Computed values

Crystal, Symmetry, Theory, Result
Sn₁₀Rh₄Pr₅, "P4/mbm, no. 127", r2SCAN meta-GGA, Sn 5p PDOS per atom integrated over occupied states 2.6; centre of gravity of the occupied Sn 5p states with respect to the Fermi energy -2.65 eV
Ga₄NiHf, "Cmcm, no. 63", r2SCAN meta-GGA, Ga 4p PDOS per atom integrated over occupied states 2.2; centre of gravity of the occupied Ga 4p states with respect to the Fermi energy -4.58 eV
TiCuKTeSe₂, "Cmcm, no. 63", r2SCAN+rVV10, K 3p PDOS per atom integrated over occupied states 6.0; centre of gravity of the occupied K 3p states with respect to the Fermi energy -14.71 eV; Cu 3d PDOS per atom integrated over occupied states 9.7; centre of gravity of the occupied Cu 3d states with respect to the Fermi energy -3.06 eV; Ti 3d PDOS per atom integrated over occupied states 2.7; centre of gravity of the occupied Ti 3d states with respect to the Fermi energy -2.82 eV
Ga₄Rh₂Co, "R3̄m, no. 166", r2SCAN meta-GGA, Co 3d PDOS per atom integrated over occupied states 7.9; centre of gravity of the occupied Co 3d states with respect to the Fermi energy -1.79 eV; Rh 4d PDOS per atom integrated over occupied states 8.4; centre of gravity of the occupied Rh 4d states with respect to the Fermi energy -2.88 eV; Ga 4s PDOS per atom integrated over occupied states 1.0; centre of gravity of the occupied Ga 4s states with respect to the Fermi energy -7.32 eV
Sn₅CdBr₁₂, "C2/m, no. 12", r2SCAN+rVV10, Cd 4d PDOS per atom integrated over occupied states 10; normalized first moment of the occupied Cd 4d projected density of states about the VBM -7.99 eV; Sn 5s PDOS per atom integrated over occupied states 2.0; normalized first moment of the occupied Sn 5s projected density of states about the VBM -4.91 eV; Sn 5p PDOS per atom integrated over occupied states 1.4; Br 4p PDOS per atom integrated over occupied states 5.4
Zn₃Sc₂Ge₃, "Pmmm, no. 47", r2SCAN meta-GGA, Ge 4p PDOS per atom integrated over occupied states 3.2; centre of gravity of the occupied Ge 4p states with respect to the Fermi energy -3.61 eV
KNaZnP2O7, P21/c, r2SCAN meta-GGA, K 3p PDOS per atom integrated over occupied states 6.0; normalized first moment of the occupied K 3p projected density of states about the VBM -11.19 eV; Zn 3d PDOS per atom integrated over occupied states 9.9; normalized first moment of the occupied Zn 3d projected density of states about the VBM -3.83 eV; P 3p PDOS per atom integrated over occupied states 1.1; normalized first moment of the occupied P 3p projected density of states about the VBM -5.00 eV
GdAcO3, Pnma, r2SCAN meta-GGA, Ac 5f PDOS per atom integrated over occupied states 0.4; normalized first moment of the occupied Ac 5f projected density of states about the VBM -1.29 eV; O 2p PDOS per atom integrated over occupied states 4.8; normalized first moment of the occupied O 2p projected density of states about the VBM -1.37 eV
In₄Mg₇Ca₃, "C2/m, no. 12", r2SCAN meta-GGA, In 5s PDOS per atom integrated over occupied states 1.6; centre of gravity of the occupied In 5s states with respect to the Fermi energy -5.61 eV; In 5p PDOS per atom integrated over occupied states 3.7; centre of gravity of the occupied In 5p states with respect to the Fermi energy -1.76 eV
Bi₅MnPr₃, "P6₃/mcm, no. 193", r2SCAN+rVV10, Pr 5d PDOS per atom integrated over occupied states 2.2; Mn 3d PDOS per atom integrated over occupied states 5.5; centre of gravity of the occupied Mn 3d states with respect to the Fermi energy -3.48 eV; Bi 6s PDOS per atom integrated over occupied states 1.7; centre of gravity of the occupied Bi 6s states with respect to the Fermi energy -10.84 eV; Bi 6p PDOS per atom integrated over occupied states 3.5
C₄H₄N₂O₁₀V₄Zn, "Cmcm, no. 63", r2SCAN+rVV10, O 2p PDOS per atom integrated over occupied states 4.8; normalized first moment of the occupied O 2p projected density of states about the VBM -4.59 eV; N 2p PDOS per atom integrated over occupied states 3.2; normalized first moment of the occupied N 2p projected density of states about the VBM -6.28 eV; H 1s PDOS per atom integrated over occupied states 0.6; normalized first moment of the occupied H 1s projected density of states about the VBM -7.76 eV
(C₂H₁₀N₂)Br₂, "C2/m, no. 12", r2SCAN+rVV10, C 2p PDOS per atom integrated over occupied states 2.9; normalized first moment of the occupied C 2p projected density of states about the VBM -5.42 eV; H 1s PDOS per atom integrated over occupied states 0.6; normalized first moment of the occupied H 1s projected density of states about the VBM -6.24 eV; N 2p PDOS per atom integrated over occupied states 3.9; normalized first moment of the occupied N 2p projected density of states about the VBM -7.55 eV
AlIn₄Ti₅, "P4/mmm, no. 123", r2SCAN meta-GGA, Al 3p PDOS per atom integrated over occupied states 2.4; centre of gravity of the occupied Al 3p states with respect to the Fermi energy -2.87 eV
AuCs₂I₆Br, "I4/mmm, no. 139", r2SCAN+rVV10, Br 4p PDOS per atom integrated over occupied states 5.1; normalized first moment of the occupied Br 4p projected density of states about the VBM -2.86 eV
WLaO₄Br, "C2/m, no. 12", r2SCAN meta-GGA, La 5d PDOS per atom integrated over occupied states 1.1; normalized first moment of the occupied La 5d projected density of states about the VBM -3.60 eV; La 4f PDOS per atom integrated over occupied states 0.2; normalized first moment of the occupied La 4f projected density of states about the VBM -2.71 eV; W 5d PDOS per atom integrated over occupied states 3.1; normalized first moment of the occupied W 5d projected density of states about the VBM -5.09 eV
AcBN₂, "P1̄, no. 2", r2SCAN meta-GGA, N 2p PDOS per atom integrated over occupied states 4.0; normalized first moment of the occupied N 2p projected density of states about the VBM -2.49 eV
Al₄Pt₂Zr, "Pnma, no. 62", r2SCAN meta-GGA, Zr 4d PDOS per atom integrated over occupied states 3.2; centre of gravity of the occupied Zr 4d states with respect to the Fermi energy -2.14 eV; Pt 5d PDOS per atom integrated over occupied states 9.0; centre of gravity of the occupied Pt 5d states with respect to the Fermi energy -4.43 eV; Al 3p PDOS per atom integrated over occupied states 2.2; centre of gravity of the occupied Al 3p states with respect to the Fermi energy -3.77 eV
Sc4NiZn2Ga, R-3m, r2SCAN meta-GGA, Sc 3d PDOS per atom integrated over occupied states 2.0; centre of gravity of the occupied Sc 3d states with respect to the Fermi energy -1.79 eV; Ni 3d PDOS per atom integrated over occupied states 8.8; centre of gravity of the occupied Ni 3d states with respect to the Fermi energy -2.03 eV; Zn 3d PDOS per atom integrated over occupied states 9.9; centre of gravity of the occupied Zn 3d states with respect to the Fermi energy -7.42 eV
CrRh4AgGa2, P4/mmm, r2SCAN meta-GGA, Cr 3d PDOS per atom integrated over occupied states 4.8; centre of gravity of the occupied Cr 3d states with respect to the Fermi energy -2.29 eV; Rh 4d PDOS per atom integrated over occupied states 8.4; centre of gravity of the occupied Rh 4d states with respect to the Fermi energy -2.55 eV; Ag 4d PDOS per atom integrated over occupied states 9.7; centre of gravity of the occupied Ag 4d states with respect to the Fermi energy -4.75 eV
CrAuO₂, "R3̄m, no. 166", r2SCAN+U, Au 5d PDOS per atom integrated over occupied states 9.5; normalized first moment of the occupied Au 5d projected density of states about the VBM -3.42 eV; Cr 3d PDOS per atom integrated over occupied states 4.1; normalized first moment of the occupied Cr 3d projected density of states about the VBM -3.24 eV; O 2p PDOS per atom integrated over occupied states 5.0; normalized first moment of the occupied O 2p projected density of states about the VBM -5.10 eV
C₁₈H₁₂N₂O₂, "P1̄, no. 2", r2SCAN+rVV10, C 2p PDOS per atom integrated over occupied states 2.8; normalized first moment of the occupied C 2p projected density of states about the VBM -4.84 eV; H 1s PDOS per atom integrated over occupied states 0.7; normalized first moment of the occupied H 1s projected density of states about the VBM -5.89 eV; O 2p PDOS per atom integrated over occupied states 4.0; normalized first moment of the occupied O 2p projected density of states about the VBM -5.59 eV
Ba3Ag2Ga2, C2/m, r2SCAN meta-GGA, Ba 5p PDOS per atom integrated over occupied states 6.0; centre of gravity of the occupied Ba 5p states with respect to the Fermi energy -14.22 eV; Ag 4d PDOS per atom integrated over occupied states 9.9; centre of gravity of the occupied Ag 4d states with respect to the Fermi energy -4.85 eV; Ga 4s PDOS per atom integrated over occupied states 1.4; centre of gravity of the occupied Ga 4s states with respect to the Fermi energy -6.17 eV
Pu₂YF₁₁, "Ibam, no. 72", r2SCAN+U, Y 4d PDOS per atom integrated over occupied states 0.9; normalized first moment of the occupied Y 4d projected density of states about the VBM -3.39 eV; Pu 6d PDOS per atom integrated over occupied states 1.1; normalized first moment of the occupied Pu 6d projected density of states about the VBM -3.51 eV; Pu 5f PDOS per atom integrated over occupied states 4.5; normalized first moment of the occupied Pu 5f projected density of states about the VBM -1.07 eV
Ta2NbWCo2, Fmm2, r2SCAN meta-GGA, Ta 5d PDOS per atom integrated over occupied states 4.0; centre of gravity of the occupied Ta 5d states with respect to the Fermi energy -2.40 eV; Nb 4d PDOS per atom integrated over occupied states 4.3; centre of gravity of the occupied Nb 4d states with respect to the Fermi energy -2.40 eV; W 5d PDOS per atom integrated over occupied states 5.0; centre of gravity of the occupied W 5d states with respect to the Fermi energy -2.41 eV
TiNi₃Te₄, "P4̄3m, no. 215", r2SCAN meta-GGA, Te 5p PDOS per atom integrated over occupied states 4.3; centre of gravity of the occupied Te 5p states with respect to the Fermi energy -3.37 eV
NiAsTe, "Pmn2₁, no. 31", r2SCAN meta-GGA, As 4s PDOS per atom integrated over occupied states 1.8; centre of gravity of the occupied As 4s states with respect to the Fermi energy -11.17 eV; As 4p PDOS per atom integrated over occupied states 3.5; centre of gravity of the occupied As 4p states with respect to the Fermi energy -3.76 eV; Ni 3d PDOS per atom integrated over occupied states 8.8; centre of gravity of the occupied Ni 3d states with respect to the Fermi energy -2.56 eV
Er3Ni6Ga2, Im-3m, r2SCAN meta-GGA, Er 5d PDOS per atom integrated over occupied states 2.3; centre of gravity of the occupied Er 5d states with respect to the Fermi energy -2.53 eV; Ni 3d PDOS per atom integrated over occupied states 8.9; centre of gravity of the occupied Ni 3d states with respect to the Fermi energy -2.03 eV; Ga 4s PDOS per atom integrated over occupied states 1.2; centre of gravity of the occupied Ga 4s states with respect to the Fermi energy -7.40 eV
ZnNiCoY₂, "Imm2, no. 44", r2SCAN meta-GGA, Zn 3d PDOS per atom integrated over occupied states 9.9; centre of gravity of the occupied Zn 3d states with respect to the Fermi energy -7.20 eV
As (arsenic), "Cmce, no. 64", r2SCAN+rVV10, As 4s PDOS per atom integrated over occupied states 1.8; centre of gravity of the occupied As 4s states with respect to the Fermi energy -11.01 eV; As 4p PDOS per atom integrated over occupied states 3.2; centre of gravity of the occupied As 4p states with respect to the Fermi energy -3.89 eV
CuLi₃H₄, "Pmn2₁, no. 31", r2SCAN meta-GGA, Cu 3d PDOS per atom integrated over occupied states 9.8; normalized first moment of the occupied Cu 3d projected density of states about the VBM -1.92 eV; H 1s PDOS per atom integrated over occupied states 1.5; normalized first moment of the occupied H 1s projected density of states about the VBM -3.77 eV
MgNa₃HP₂O₈, "P1̄, no. 2", r2SCAN meta-GGA, H 1s PDOS per atom integrated over occupied states 0.4; normalized first moment of the occupied H 1s projected density of states about the VBM -7.52 eV; P 3p PDOS per atom integrated over occupied states 1.1; normalized first moment of the occupied P 3p projected density of states about the VBM -4.77 eV; O 2p PDOS per atom integrated over occupied states 5.1; normalized first moment of the occupied O 2p projected density of states about the VBM -2.53 eV
SnGe, F-43m, r2SCAN meta-GGA, Ge 4p PDOS per atom integrated over occupied states 2.8; centre of gravity of the occupied Ge 4p states with respect to the Fermi energy -3.22 eV